Calculated properties

rev-vdW-DF2 predicts that BHN(C(CH3)(NCH3))(CH3) adsorbed on Cu(111) has a closest B(ads)–Cu(surf) contact of 2.06 Å, a closest H(ads)–Cu(surf) contact of 1.70 Å, a closest N(ads)–Cu(surf) contact of 2.05 Å, an internal B-H bond length of the adsorbate of 1.29 Å, an internal B-N bond length of the adsorbate of 1.46 Å and a largest N-C bond length inside the adsorbate of 1.48 Å.